Calculated properties

* clean (110) surface of tungsten, B atom (in B2H5; bonded to 3 H and B, and to 3 W of the surface) of the adsorbed product of the step B2H6 → H* + B2H5* (B2H6 dissociates at its B-H bond), coverage = 0.88/nm2: r2SCAN ΔSCF on r2SCAN+rVV10 geometries (remark: its lab check passed, but had no case like this; the product may have lower forms) B 1s core-level binding energy relative to E$_{F}$ (calibrated against one experimental peak) 189.63 eV
* loss of a C atom from CH$_{3}$C(C)CH* to the Al/Ru-terminated RuAl(110) surface, leaving CH$_{3}$CCH* + C*: rev-vdW-DF2 (remark: this method missed its lab check) E$_{a}$ from the adsorbed reactant 0.88 eV
* (110) face of bare niobium, ordered monolayer of the carboxylic acid C13H26O2 (R-COOH → RCOO* + ½ H2, R = dodecyl), packing density 4.34 molecules/nm², 1 per supercell: optB88-vdW on rev-vdW-DF2 geometries (remark: not checked against measurements; noisy by about 0.05 eV) surface work function prior to functionalisation 4.71 eV
* amorphous Ga-Zn oxide (Ga:Zn = 2:1), Ga atom (bonded to 4 O; 3.74 Å from the defect) at an O vacancy with one H 2.5 Å away (charge -1; as H on metal; the missing O was bonded to 2 Ga and 2 Zn; the metals nearest to the vacant site are Zn at 1.6 Å, Ga at 2.1 Å, Ga at 2.2 Å, Zn at 2.4 Å and Ga at 3.6 Å): r2SCAN (remark: not checked against measurements; a learned potential made the glass; metals trap two of the electrons; without the cell's charged background, about 0.2 eV higher per unit of positive charge; with the core hole its sign may differ) Ga 1s binding energy shift in the initial-state approximation, relative to the Ga mean in the pristine film -0.15 eV, change in the atom's initial-state Ga 1s binding energy on introducing the defect 0.00 eV
* Ge(110), with one H on each top Ge atom, etch step (*Ge)(*GeH)2Ge(OCH3) + HCl(g) → (*Ge)(*GeH)GeCl(OCH3) + *GeH2 (HCl breaking the Ge-Ge chain bond), 1.36 nm² cell: r2SCAN+rVV10 (remark: not checked against measurements) E$_{ads}$ of the reactant (negative if bound) -0.38 eV, reaction energy ΔE$_{r}$ (product relative to isolated reactants) 0.48 eV
* a 4-atom Mn cluster on bare InP(110), lowest form found, unreacted with the surface: rev-vdW-DF2 (remark: the same calculation in r2SCAN+rVV10 missed its lab check; an atom lies within the surface; rests on an intact structure that is metastable against reacting with the surface; its magnetic state differs between methods) per-atom atomisation energy of the adsorbed cluster into gas-phase atoms, leaving the clean slab 3.00 eV
* BCl$_{3}$ on unpassivated, bare Re(0001), adsorbed as the whole molecule, 0.95 per square nanometre: r2SCAN+rVV10 (remark: at best metastable, as a reacted form is lower in r2SCAN+rVV10) slab deformation energy 0.19 eV, adsorbate preparation energy 2.12 eV, adsorbate-slab interaction energy, excluding deformation energies -4.36 eV, dispersion component of the adsorption energy from the nonlocal correlation functional -0.58 eV, ΔZPE of adsorption -0.01 eV, highest adsorbate harmonic frequency 576 cm⁻¹
* reaction 2 Al(C2H5)3(g) + 1/3 Ru3(CO)12(g) → RuAl2(s) + 6 C2H4(g) + 4 CO(g) + 3 H2(g): r2SCAN+rVV10//rev-vdW-DF2 (remark: this method missed its lab check, putting depositions too far uphill) electronic energy change of the reaction, ΔE 7.10 eV, Gibbs free energy of reaction at 200 °C and 1 bar partial pressure of each gas -0.71 eV, Gibbs free energy of reaction at 300 °C and 1 bar partial pressure of each gas -2.11 eV, Gibbs free energy of reaction at 400 °C and 1 bar partial pressure of each gas -3.49 eV
* reaction Rh(Me-amd)(CO)2* → Rh(Me-amd)(CO)* + CO* on Rh(111) precovered with 5.1 C2H5 per nm², 1.57 nm² cell, Me-amd: N,N'-dimethylacetamidinate: optB88-vdW//rev-vdW-DF2 (remark: the same calculation in rev-vdW-DF2 missed its lab check on clean surfaces' barriers; any barrier to entering the layer is left out) transition-state level on the energy profile, with the gas-phase reactant as zero -1.48 eV
* MgO (space group Fm$\bar{3}$m, #225), Au at the Mg position, charge -1, atom: Mg with 6 O at 1.93 to 2.12 Å, 4.3 Å from the defect: PBEsol ΔSCF on r2SCAN geometries (remark: such values missed their lab check, which had only other elements; the frozen core may make Mg's shifts 10 to 20% too large) change in magnesium 2p binding energy from its perfect-crystal value -0.71 eV
* rearranged form of bare β-Si3N4(0001), one impact of a neutral 25 eV N atom, incident along the normal, on a line that passes 1.78 Å from N 0.8 Å below the top and 0.46 Å from Si 1.9 Å below the top, slab at 0 K, at the moment of the greatest force on the projectile: r2SCAN molecular dynamics (remark: one trajectory, not a mean) total force on the impinging particle 77.4 eV/Å, distance r from the incident particle to the nearest Si atom 1.16 angstrom, depth of the incident particle beneath the highest host atom (negative when above) 0.87 angstrom, kinetic energy carried by the projectile 5.55 eV
* elementary step AlH(CH$_{3}$)$_{2}$* → AlH(CH$_{3}$)* + CH$_{3}$* on θ-CuAl$_{2}$(001) (Al termination) precovered with 2.2 hexafluoroacetylacetonate (hfac) per nm², 1.83 nm² cell, hfac: hexafluoroacetylacetonate: harmonic transition-state theory on RPBE//rev-vdW-DF2 (remark: the layer rearranges into a lower form than its reference; the surface itself rearranges; counts from the reactant's rearranged layer; the search may have missed a lower arrangement of the layer) log10(k$_{rev}$/s⁻¹) at 300 °C, per site at unit coverages 3.8
* monoclinic HfO$_{2}$ (space group P2$_{1}$/c, #14), S at the O position neighboring an O vacancy, charge +1, spin 1/2, on the O site with 3 Hf at a mean 2.08 Å and the O site with 3 Hf at a mean 2.08 Å, about C1 symmetry, nucleus: Hf with 7 O at 2.04 to 2.24 Å, 3.47 Å from the atom with the most spin: DD-PBE0 on HSE06 geometries (remark: hardly checked against measurements for such a metal; the orbital term is left out, and may be large; the isotropic part lacks core polarization) A$_{iso}$(¹⁷⁷Hf) 13.1 MHz, axial part (A∥ − A$_{iso}$)/2 of the ¹⁷⁷Hf hyperfine tensor 0.46 MHz
* a-InGaZnO (In:Ga:Zn = 3:1:2), O atom (bonded to 2 In and 2 Zn; 3.01 Å from the defect) at an O vacancy holding one H (charge +1; as H on metal; the missing O was bonded to 3 In and 1 Ga; nearest metals Ga at 1.9 Å, In at 2.2 Å, In at 2.3 Å, In at 2.7 Å and Zn at 3.0 Å): LAK on r2SCAN geometries (remark: such values missed their lab check; a learned potential made the glass) ¹⁷O quadrupole coupling constant (C_Q) 1.44 MHz
* As dangling bond (backed by two Ga) with Se in place of the As near the interface of Al2O3 on As-terminated GaAs(001), distance from interface 1 0.7 Å, within GaAs, upper (001) face ending in As and adjoining Al$_{2}$O$_{3}$: HSE06 (remark: one site in one model) net spin moment, q = 0 0.00 μ_B, length of the shortest bond formed by the Se atom, with Ga, charge state 0 2.428 angstrom, IAO partial charge on Se (charge state 0) -0.31 e
* α-cristobalite SiO$_{2}$(101) slab with single (Q3) silanols at a coverage of 4.9 nm⁻², Cu atom (in C5HCuF6O2; bonded to 2 O, and to O of the surface) of the adsorbed product of the step O-H* + Cu(hfac)2 → O-Cu(hfac)* + Hhfac, coverage = 0.61/nm2: r2SCAN ΔSCF on r2SCAN+rVV10 geometries (remark: its lab check passed, but had no case like this; its calibration, in a metal, may not carry over; the product may have lower forms; less sure, as electrons probably drifted into a level that the hole pulls down; about the mean of a spin-split line; functionals disagree widely; less sure for a transition metal in a compound) binding energy E$_{b}$ of the copper 2p3/2 level with respect to the vacuum level of the surface without adsorbates (calibrated to one measured line) 939.73 eV
* glassy GeSe$_{2}$, reaction Ge-Se + HBr → Ge-Br + H-Se of one molecule with one Ge-Se bond, at one 2.51 Å bond picked as typical, with the attacked Ge bonded to 3 Se and 1 Ge, and the leaving Se to 3 Ge at angles of 105° and 111° to the bond: r2SCAN+rVV10 (remark: not checked against measurements; a learned potential made the glass) ΔE(free molecule + empty glass → pre-reaction complex) -0.50 eV
* rocksalt CaO with 4 Ca replaced by Ba in a supercell of 16 formula units, one SQS supercell relaxed to zero stress, P1 symmetry, pseudocubic a ≤ b ≤ c: LDA (remark: the same calculation in r2SCAN+rVV10 missed its lab check) ω$_{soft}$ (E ∥ a) 173 cm⁻¹, soft-mode frequency ω$_{s}$ in the b direction 127 cm⁻¹, frequency of the soft mode polarized along c 141 cm⁻¹, ratio of the soft-mode dielectric strength to the ionic permittivity along a 0.19, b-axis soft-mode contribution normalized to the b-axis ionic dielectric constant 0.10, Δε$_{soft}$/ε$_{ion}$ along c 0.12
* Ga_i in amorphous TiO$_{2}$, net charge +3, Fermi energy at midgap, cell average over ground-state sites: r2SCAN (remark: not checked against measurements; a learned potential made the glass) dissolution energy relative to bulk Ga -3.74 eV, solution energy relative to a free gallium atom -6.58 eV
* (CH$_{3}$)$_{3}$CNH$_{2}$* dissociating into CH$_{3}$C(CH$_{2}$)(CH$_{3}$)NH$_{2}$* and H* on Mo (110) precovered with 1.1 methylbenzene per square nanometre, periodic surface cell of 1.75 square nanometres: optB88-vdW//rev-vdW-DF2 (remark: the same calculation in rev-vdW-DF2 missed its lab check on clean surfaces' barriers; the clean surface's cell may differ in width) change in apparent activation energy relative to the clean surface, both measured from the gas phase 0.14 eV
* gaseous AlCl(NMe2), name: chloro(dimethylamido)aluminium: G0W0@ωB97X-D3(BJ)//ωB97X-D3(BJ) (remark: not checked against measurements) ionisation energy of occupied level 1, counted from the highest, degenerate levels grouped 8.4 eV, ionisation energy of occupied level 2, counted from the highest, degenerate levels grouped 8.9 eV, ionisation energy of occupied level 3, counted from the highest, degenerate levels grouped 11.9 eV, ionisation energy of occupied level 4, counted from the highest, degenerate levels grouped 12.3 eV, ionisation energy of occupied level 5, counted from the highest, degenerate levels grouped 13.3 eV, ionisation energy of occupied level 6, counted from the highest, degenerate levels grouped 13.7 eV
* HF-adsorbed anatase TiO$_{2}$(001) (5.5 HF/nm², initially bare), in-plane supercell area: 1.28 nm2: r2SCAN+rVV10 (remark: a rebuilt layer, which a real surface needn't reach; from a provisional projection; the starting surface has a lower form) average O-Ti back-bond ICOHP before surface modification (bonds that stay intact, surface O that receives 2 added H) -5.30 eV, mean ICOHP per intact O–Ti back bond in the modified surface, surface O carrying 2 added H -2.79 eV
* gas-phase dissociative ionization e⁻ + B(iPr)3 → B(iPr)2 + iPr⁺ + 2 e⁻: B2GP-PLYP-D3(BJ)//ωB97X-D3(BJ) (remark: not checked against measurements) minimum energy thermochemically required for the reaction at 0 K 11.35 eV
* a-InGaZnO (In:Ga:Zn = 5:1:6), O atom (neighbours Ga at 1.86 Å (which has 4 O), In at 2.13 Å (4 O), In at 2.19 Å (5 O); 1.49 Å from the defect) at an O vacancy (charge +2; the missing O was bonded to 2 In and 1 Ga; nearest metals Ga at 1.8 Å, In at 2.4 Å, In at 2.6 Å, Zn at 3.2 Å and In at 3.5 Å): r2SCAN ΔSCF (remark: not checked against measurements; a learned potential made the glass; without the cell's charged background, about 0.2 eV higher per unit of positive charge) O 1s core-level shift (CLS) from the mean O binding energy in the pristine film 0.58 eV
* aqueous-phase hydrolysis of the Si-O linkage by water in the Si(OH)$_{2}$F-OSiH$_{3}$ cluster representing SiO$_{2}$, pure water, 4 explicit water molecules added, via the associative pathway: ωB97M-V/C-PCM//B3LYP-D4 (remark: this method missed its lab check) ΔG‡ of TS4 (Si–O bond scission) measured from the separated reactants at 25 °C 56.7 kJ mol⁻¹, ΔG(separated reactants → product complex) at 25 °C 29.9 kJ mol⁻¹
* aqueous cleavage of the Si-Ge bond of Si(OH)-Ge at a corner of a ten-atom cage cut from silicon and capped with H, as on a (111) face, with Si elsewhere (a cluster model of SiGe) by HF2⁻, associative pathway, 3 additional explicit waters, etchant concentration 1 mol/L: ωB97M-V/SMD//B3LYP-D4 (remark: this method missed its lab check; the change with temperature is unreliable; rough, as its top isn't a saddle; ωB97M-V's barriers for Ge and SiGe are far above those from measured etch rates) Gibbs free energy of activation ΔG‡ at 80 °C for the greatest climb from the reactants or any previously reached minimum 61.1 kJ mol⁻¹, log10 of the reaction rate per bond in 1/s from the Eyring equation at 80 °C with 1 M etchant 3.8
* Ru(cymene)(chd) + CH$_{3}$ → Ru(cyclo[C(CH(CH$_{3}$)$_{2}$)CHCHC(CH$_{2}$)CHCH])(chd) + CH$_{4}$ in the gas phase, chd: 1,3-cyclohexadiene, cymene: p-cymene: ωB97X-D3(BJ) Hirshfeld charge q(Ru) in the first product 0.33 e, r_C–H (new bond in product 2) 1.10 angstrom, MBO(C–H) for the new bond in the second product 1.00, partial atomic charge of carbon in the second product (Hirshfeld method) -0.17 e
* HfZrO4 (space group Pc), Rh on Hf's site, polar orthorhombic phase, Hf and Zr in alternate (001) planes, charge -2, spin 1/2, about C1 symmetry, nucleus: Zr with 7 O at 1.96 to 2.29 Å, 3.49 Å from the atom with the most spin: DD-PBE0 on HSE06 geometries (remark: hardly checked against measurements for such a metal; the isotropic part lacks core polarization) ⁹¹Zr anisotropic hyperfine coupling constant b (A∥ = a + 2b) -0.44 MHz
* non-crystalline In$_{2}$O$_{3}$, O atom (bonded to 3 In; 3.06 Å from the defect) at an O vacancy (charge 0; the missing O was bonded to 4 In; nearest metals In at 1.9 Å, In at 2.1 Å, In at 2.3 Å, In at 2.8 Å and In at 3.9 Å): LAK on r2SCAN geometries (remark: such values missed their lab check; a learned potential made the glass; the structure isn't a minimum in HSE06; it may ionize in a larger cell) ¹⁷O quadrupole coupling constant (C_Q) 3.61 MHz
* amorphous ternary oxide containing indium and zinc in a mole ratio of 2 to 1, In atom (bonded to 6 O; 4.00 Å from the defect) at interstitial H (charge +1; as a hydroxyl; nearest metals Zn at 2.4 Å, In at 2.5 Å, In at 2.6 Å, In at 2.7 Å and Zn at 2.8 Å): LAK on r2SCAN geometries (remark: such values missed their lab check, which had only other elements; a learned potential made the glass) indium-115 quadrupolar coupling C_Q 140 MHz
* a-InGaZnO (In:Ga:Zn = 1:4:1), O atom (bonded to 1 In, 1 Ga and 1 Zn; 3.66 Å from the defect) at an O vacancy holding one H (charge +1; as H on metal; the missing O was bonded to 1 In, 1 Ga and 1 Zn; nearest metals Ga at 1.9 Å, In at 2.1 Å, Zn at 2.2 Å, Ga at 3.5 Å and Zn at 3.6 Å): LAK on r2SCAN geometries (remark: such values missed their lab check; a learned potential made the glass) ¹⁷O quadrupole coupling constant (C_Q) 4.41 MHz
* Al vacancy near the interface of Si$_{3}$N$_{4}$ on polar Al$_{0.25}$Ga$_{0.75}$N surfaces, 3.2 Å into the Al0.25Ga0.75N from interface 1, the metal face, (0001), of Al0.25Ga0.75N against Si3N4, at a site bonded to 4 N, Fermi level at the VBM of Al0.25Ga0.75N, against fcc Al: HSE06 (remark: one site in one model; the defect moves or rebonds away from this site; a hybrid's energy for a metal is a doubtful reference; not checked against measurements) defect formation energy E$_{f}$ for q = -1 10.77 eV, defect formation energy E$_{f}$ for q = -2 12.60 eV